First-principles data

Ca1 O6 Sr1 Ti2 (I4̄2m) by optB88-vdW → calculated smallest direct gap 2.150 eV
C1 Nb1 O1 W1 (Pmma) by PET-MAD-S 1.6 (machine-learned potential) → shear modulus (Hill average) 84.91 GPa, Young's modulus (Hill average) 228.0 GPa, Poisson's ratio (Hill average) 0.342, longitudinal speed of sound in a polycrystal 5.586 km/s, transverse speed of sound in a polycrystal 2.735 km/s, elastic Debye temperature 409.4 K
Cd1 Mn1 Te2 (R3m), [112̄0] axis strained uniaxially by -2.25% by DFT (LDA) (remark: not the ground state) → largest spin moment on one atom 4.768 μB
PtTe2, sheet, +2% biaxial strain in its plane by HSE06@PBE → calculated smallest direct gap 1.205 eV
NiAuSn8 (C222) by MACE-MPA-0 (machine-learned potential) (remark: without LO-TO splitting) → highest zone-center phonon frequency 159 cm-1
Al5 In1 Sb6 (C222), [100] axis strained uniaxially by +2.4% by PET-OMat-S (machine-learned potential) → volume 31 Å³/atom
Hf1 Re2 W2 Zr1 (Imm2) by SevenNet-0 (machine-learned potential) → bulk modulus 223 GPa
ordered AgGa₁.₅Al₁.₅ (P4̄m2) by PET-MAD-S 1.6 (machine-learned potential) → lowest optical phonon at the zone centre (negative if imaginary) 29.85 cm⁻¹
MgZnO2 (P3m1), P3m1 order with 12% unlike pairs by HSE06@PBE → calculated band gap 3.1 eV; vs observed: Mg0.5Zn0.5O (alloy): band gap = 4.5 eV (film, metastable solid solution)
Co3 Ni2 Si10 (Immm), sheared by +2.4% between the [001] and [100] axes by DFT-PBE (remark: doubtful: the average over energy may be far from the value at the Fermi level itself, and can even change the other way) → density of states within about 0.4 eV of the Fermi level 0.224 states/eV per atom
H2 K1 Li1 Te2 (Pm), [001] axis strained uniaxially by +1.6% by HSE06@PBE → calculated smallest direct gap 3.128 eV
lutetium(III) fluoride (P3̄m1), (0001) in-plane biaxial strain of -1.2% by DFT-PBE → lattice constant a 3.826 Å, lattice constant c 4.261 Å, density 7.131 g/cm³, mean distance to the nearest neighbour 2.196 Å, shortest distance from F to its first shell of neighbours 2.130 Å, longest distance from F to its first shell of neighbours 2.413 Å; vs observed: unstrained LuF3 (Pnma): density = 8.44 g/cm³
ZrTaGe2 (Pmm2), at 5 GPa by DFT-PBE → density of states within about 0.2 eV of the Fermi level 0.460 states/eV per atom
molybdenum(IV) selenide, sheet, biaxial in-plane strain ε = -1% by HSE06@PBE → calculated band gap 2.0 eV
A15 Ta₃Au by DFT-PBE → density of states within about 0.2 eV of the Fermi level 1.449 states/eV per atom
S2 Sn1 Zn1 (P6̄m2), in the PbZnS₂ lattice by rVV10 (remark: doubtful) → hole mass (harmonic mean over directions) 0.821 m_e